## AgZnAlS3 in Cm, on the lattice of AgZnGaS3
PET-OMAD-S (machine-learned potential) results
remark: without LO-TO splitting
highest Γ-point phonon frequency: 464 cm^-1

## orthorhombic BeZn$_2$Te$_3$ in Imm2
HSE results
calculated E$_g$^dir: 2.844 eV

## InGa3N3As in P3m1, on the lattice of InAl3N3As
r²SCAN results
mean nearest-neighbor separation: 2.016 angstrom
average distance from the Ga site to the atoms in its nearest-neighbour shell: 2.001 angstrom

## tetragonal In$_2$Ga$_3$P$_5$ in I$\bar{4}$m2
r²SCAN results
density ρ: 4.410 g cm⁻³
mean nearest-neighbor separation: 2.412 angstrom
lattice parameter a: 3.973 angstrom
c-axis length: 28.33 angstrom
avg. NN distance at the P site (4 neighbors): 2.442 angstrom

## BaPtH2 in R-3m
PET-MAD-S 1.6 (machine-learned potential) results
bulk modulus K: 36 GPa

## SrCaHgF6 in Imm2
GGA-PBEsol results
remark: doubtful
directional harmonic mean hole mass ⟨1/m$_h$*⟩⁻¹: 3.454 m₀

## orthorhombic ScTaN$_2$O in Pmc2$_1$
GGA-PBEsol results
ΔH$_f$: -1.91 eV per atom

## Cu3AuAl4 in P4/mmm, on the lattice of Rh3AuAl4
GGA-PBEsol results
D(E) averaged from about 0.2 eV below to about 0.2 eV above E$_F$: 0.293 states/eV per atom